Simulation summary

According to r²SCAN+rVV10, the (110) surface of zinc-blende BP (F-43m) (6.4 Å film) has an electron affinity of 5.1 eV.

At the PBE0 level, Sc3InN4 (P-43m) (remark: doubtful: it includes the strain energy of another functional's geometry) shows an energy of mixing from ScN and InN in the F-43m structure of -6.727 meV/atom.

At the RPBE level, orthorhombic Ti₄Hf₂SiGeO₁₆ (#23) (remark: doubtful) shows an electron effective mass of 0.95 electron masses.

According to DFT-PBEsol, CrB-type tantalum monoboride (001) (d_slab = 7.9 Å) has a mean distance to the nearest neighbour of 2.069 Å, a distance between the film's outermost nuclei of 6.136 Å and a shortest distance between two atoms of 1.790 Å.

At the hybrid DFT (HSE06) level, hexagonal GeSiC₂ (#187) shows a calculated widest gap near the Fermi level of 2.298 eV and a calculated gap between filled and empty levels of 2.298 eV.

At the hybrid DFT (HSE06) level, trigonal CuIrRb₃CsC₄ (11-20) (#156) (d_slab = 5.5 Å) shows a calculated smallest direct gap of 0.501 eV.

According to DFT-PBEsol, an Au_Pt center in tetragonal Pt-Cu-Al compound PtCuAl₂ (#99) (on 1 of 8 sublattice sites) has a density of states within about 0.4 eV of the Fermi level of 0.329 states/eV per atom.

At the DFT (LDA) level, the (111) surface of K2S (Fm-3m) (17.2 Å film) shows a calculated smallest direct gap of 2.520 eV.

According to DFT-PBEsol, the (010) surface of InGa3As4 (Cm) (4.1 Å film) has an ionization energy of 5.5 eV.

According to DFT-PBE, diamond cubic silicon (111) (#227) (hydrogen-terminated film, 9.5 Å thick) has a distance between the film's outermost nuclei other than H of 7.046 Å and a shortest distance between two atoms other than H of 2.361 Å.

According to DFT (r2SCAN), a neutral Ru vacancy in B2 RuAl (Pm-3m) (32-atom cell, Ru-rich) has a formation energy of 1.7 eV.

At the TPSS level, a sheet of In2SeS (P3m1) (2 layers) shows an ionization energy of 5.8 eV.

At the DFT-PBEsol level, Hf substituting for In in zinc-blende InSb (F-43m) (1 in 16) shows a net spin moment of the cell of 0.925 μB and a largest spin moment on one atom of 0.337 μB.

At the DFT (LDA) level, monoclinic Zr₆CN₅ (#10) shows a density of states within about 0.4 eV of the Fermi level of 0.296 states/eV per atom.

At the DFT-PBE level, tetragonal Fe-Co compound Fe₄Co (110) (#87) (d_slab = 4.5 Å) shows a mean distance to the nearest neighbour of 2.422 Å, a distance between the film's outermost nuclei of 3.465 Å and a shortest distance between two atoms of 2.399 Å.

According to HSE06@PBE, tetragonal beryllium cadmium tin phosphide BeCdSn₂P₄ (100) (#82) (d_slab = 14.2 Å) has a calculated band gap of 0.5 eV.

According to DFT-PBEsol, orthorhombic In₃As₂P (#36) has an elastic Debye temperature of 249.2 K.

According to DFT (r2SCAN), a B_C center in tetragonal MoSiC₂ (#115) (6.25% B doping) has a density of states within about 0.4 eV of the Fermi level of 0.565 states/eV per atom.

According to optB88-vdW, a B_C center in triclinic Si₇C (#2) (on 1 of 4 sublattice sites) has a density of states within about 0.4 eV of the Fermi level of 0.106 states/eV per atom.

At the DFT-PBEsol level, B substituting for C in WC-type TaC (P-6m2) (1 in 18) shows a lattice constant a of 3.031 Å, a lattice constant c of 2.869 Å, a mean distance from the doped site to its 6 nearest neighbours of 2.309 Å and a change in volume per atom of 0.636 %.

According to DFT-PBEsol, a neutral Al vacancy (site 2 of 2) in In3Al2As5 (R3m) (40-atom cell, from the pure elements) has a formation energy of 3.2 eV.

At the PBE+D3 level, a sheet of InGaSeTe (P3m1) (2 layers) (remark: doubtful) shows an ionization energy of 5.2 eV.

According to DFT-PBE, trigonal Sn₂GeSi (11-20) (#156) (hydrogen-terminated film, 8.6 Å thick) has a distance between the film's outermost nuclei other than H of 6.869 Å and a shortest distance between two atoms other than H of 2.449 Å.

At the DFT-PBE level, a Ni_Cu center in rhombohedral lithium osmium copper oxide LiOs₂CuO₆ (#155) (on 1 of 4 sublattice sites) shows a density of states within about 0.4 eV of the Fermi level of 0.650 states/eV per atom.

At the HSE06@PBE level, a 2D slab of hexagonal tungsten disulfide (WS₂) (#194) (2 ML) shows a calculated smallest direct gap of 2.425 eV. Experiment gives bulk WS2 (P63/mmc) a smallest direct gap of 2.0 eV (300 K, A exciton transition energy, exciton binding not added).

According to GFN1-xTB (tight binding), a N_S center (site 1 of 4) in hexagonal tantalum molybdenum sulfide TaMo₃S₈ (#187) (3.12% N doping) (remark: doubtful: it relaxed to a cell whose proportions differ from the given one's by over 8%) has a density of states within about 0.4 eV of the Fermi level of 0.173 states/eV per atom.

At the DFT-PBEsol level, a slab model of the (001) surface of nickel germanide (NiGe) (~9 Å thick, outermost Ge replaced by Si) shows a work function of 4.5 eV.

According to PBE+D4, hexagonal silver copper aluminum oxide AgCuAl₂O₄ (11-20) (#187) (d_slab = 7.3 Å) has an electron affinity of 3.6 eV.

At the MS2 level, trigonal Hg₃Ru₉BC₂ (#164) (remark: doubtful: it includes the strain energy of another functional's geometry) shows an energy of mixing from Ru3HgC and Ru3HgB in the Pm-3m structure of -0.760 meV/atom.

At the PET-MAD-S 1.6 (machine-learned potential) level, the (010) surface of ZrTiSi2 (Pmn21) (20.3 Å film) shows a surface energy of 2.6 J/m².

At the DFT-PBEsol level, Hg3Zn3Te4Se2 (Cm) shows a calculated band gap of 0.0 eV.

According to DFT-PBE, hexagonal indium nitride (10-10) (d_slab = 9.1 Å) has a calculated band gap of 0.3 eV. When bulk InN (wurtzite, P63mc) is measured, the band gap is 0.69 eV (0 K).